Computed values

ScZr<sub>2</sub>Ga in P4/mmm | r²SCAN | Bader partial charge averaged over Sc sites: 1.16 e | Bader partial charge averaged over Zr sites: 0.29 e | Bader partial charge averaged over Ga sites: -1.74 e
BaLa<sub>2</sub>Cr<sub>2</sub>O<sub>7</sub> in I4/mmm | r2SCAN+U | Bader partial charge averaged over Ba sites: 1.56 e | Bader partial charge averaged over La sites: 2.10 e | Bader partial charge averaged over Cr sites: 1.85 e | Bader partial charge averaged over O sites: -1.35 e